Computed values

| Formula | Symmetry | System | Theory | Remark | Electron work function [eV] |
|---|---|---|---|---|---|
| (101) FeMn2B2 surface | P4/mbm | slab thickness = 9.0 Å | HISS | doubtful | 4.10 |
| (110) CoIrGe2 surface | P4/mmm | slab thickness = 4.1 Å | LDA | - | 5.13 |
| (100) CoTi4 surface | I4/m | slab thickness = 7.0 Å | r2SCAN | - | 3.63 |
| (010) AlAu4 surface | Cmmm | slab thickness = 19.5 Å | PBEsol | - | 5.08 |
| (10-10) PdZr6Se2 surface | P-62m | slab thickness = 6.4 Å | HISS | - | 3.72 |
| (100) BiAgCsCl6 surface | C2 | slab thickness = 3.6 Å | r2SCAN+rVV10 | doubtful: the cells may differ in a second way, such as a distortion that only some of them made, so their differences needn't come from the stated change | 6.15 |
| InSrP | - | slab model of the (100) surface, ~7 Å thick, indexed on the ordered crystal's axes, outermost Sr replaced by Ba | HSE06 | - | 3.26 |
| (110) CuHf3 surface | P4/mmm | slab thickness = 4.4 Å | PBEsol | - | 4.01 |
| Ir3Pt | R-3m | (11-20) surface, 5.5 Å film | r2SCAN+rVV10 | - | 5.23 |
| V2TiC2 | - | slab model of the (11-20) surface, ~7 Å thick, indexed on the ordered crystal's axes, outermost Ti replaced by Cr | PBEsol | - | 4.02 |
| (10-10) Al3PdRh2Hf3 surface | P-62m | slab thickness = 18.5 Å | HSE06 | - | 4.07 |
| (001) Cu6PdPt5 surface | P2/m | slab thickness = 13.0 Å | HSE06 | - | 5.26 |
| CaNi4Sb2 | I4/mcm | (101) surface, 13.5 Å film | PBEsol | - | 4.01 |
| Ca5RhPd4 | P4/mmm | (101) surface, 10.3 Å film | SCAN+rVV10 | - | 2.90 |
| (11-20) BiAgBa surface | P-6m2 | slab thickness = 9.7 Å | PBEsol | - | 3.18 |
| (110) ordered RuGe0.5Si0.5 surface | Fm-3m | slab thickness = 4.2 Å | TM | - | 4.78 |